## orthorhombic H6CoN2Cl2 (space group Imma), neutral chlorine vacancy defect, 44-atom cell, from the pure elements
PET-OMat-S (machine-learned potential) results
ΔE_f: 2.39 eV

## rhombohedral InMg2N(11-20) surface (space group R-3m), 9.6 Å film
PET-OMat-S (machine-learned potential) results
surface energy σ: 1.07 J m⁻²

## tetragonal Zn5Zr4Ca(110) surface (space group P4/mmm), 9.5 Å film
r²SCAN+D3(BJ) results
surface energy σ: 1.75 J m⁻²

## MgLaRhSi2 (space group I-4m2), (100) surface, 8.2 Å film
r2SCAN results
mean NN distance: 2.563 Å
film thickness measured between the outermost atomic centers: 6.417 Å
shortest interatomic distance: 2.379 Å

## tetragonal Cu8CaAs4 (space group I4/m)
SevenNet-0 (machine-learned potential) results
formation energy per atom: -0.17 eV/atom

## tetragonal Sn9Y2Sr (space group P4/mmm), hafnium incorporated on the yttrium sublattice, 1 in 4
PET-OMat-S (machine-learned potential) results
energy of substitution: 1.82 eV

## InAl2B2As5 (space group Cm), (010) surface, 5.6 Å film
PBEsol results
surface energy σ: 0.77 J m⁻²

## hexagonal Cu2Pt3Ca (space group P6/mmm), neutral calcium interstitial, 36-atom cell
HSE06 results
DOS within ~0.4 eV of E_F: 0.282 states/eV per atom

## Rb3As2 (space group C2/c), (110) surface, 18.9 Å film
r2SCAN results
mean NN distance: 3.062 Å
film thickness measured between the outermost atomic centers: 16.97 Å
shortest interatomic distance: 2.367 Å

## BaPt3 (space group R-3m), (10-10) surface, 3.9 Å film
HSE06 results
remark: doubtful: it includes the strain energy of another functional's geometry
surface energy σ: 1.19 J m⁻²

## tetragonal GaZn3Au4Sr2 (space group P-4m2), neutral zinc-on-gold antisite defect (site 1 of 3), 30-atom cell, from the pure elements
PBEsol results
ΔE_f: 0.62 eV

## hexagonal HfSc2B6(10-10) surface (space group P6/mmm), 4.7 Å film
r2SCAN results
surface energy σ: 3.07 J m⁻²

## LaBi3Fe4O12 (space group Pm)
r²SCAN0 results
calculated width of the largest electronic gap close to E_F: 3.504 eV
calculated energy gap between occupied and unoccupied states: 3.504 eV
maximum site-projected spin moment: 4.264 μB

## monoclinic IrY2Si2 (space group C2/m)
PBEsol results
formation energy per atom: -1.03 eV/atom

## tetragonal lithium chloride(100) surface (space group P42/mnm), 13.1 Å film
r2SCAN results
electron affinity χ: 1.36 eV

## rhombohedral BiKSSe (space group R3m), neutral sulfur vacancy defect, 28-atom cell, from the pure elements
SG4 results
remark: doubtful: it includes the strain energy of another functional's geometry
ΔE_f: 2.19 eV